MnPt₂Ni₉, film, in (0001) orientation,, approximately 12 Å thick, {111} in cubic notation, with cobalt replacing the outermost nickel | PBEsol | density of states within about 0.2 eV of the Fermi level: 1.257 states/eV per atom | spin polarisation near the Fermi level: -48.17 % | largest spin moment on one atom: 3.234 μB
Y8GeP3Se4 (R-3m), Cl substituting for P, 1 in 6 | HISS | density of states within about 0.4 eV of the Fermi level: 0.278 states/eV per atom
tetragonal PdAu₆ (P4/mmm), Hg substituting for Au (10-fold site), substitution level 1/24 | HSE12s | density of states within about 0.4 eV of the Fermi level: 0.223 states/eV per atom
monoclinic W₅Mo₇(100) surface (C2/m), t_film = 6.7 Å | PBEsol | surface energy: 3.40 J/m2
tetragonal RhAl₃ (P4₂/mnm), Ge substituting for Al (2-fold site), substitution level 1/24 | HISS | density of states within about 0.4 eV of the Fermi level: 0.166 states/eV per atom
tetragonal Tl₂SeCl₂Br₄(101) surface (I4/m), t_film = 17.4 Å | PBEsol | electron affinity: 4.72 eV
Sc5As2Se2 (Cmce), Y substituting for Sc (next to 4 As and 2 Se), 1 in 20 | r2SCAN | density of states within about 0.4 eV of the Fermi level: 0.760 states/eV per atom
monoclinic AgCu₃Au₄Sn₄ (C2/m) | r2SCAN | volume: 18.7 Å³/atom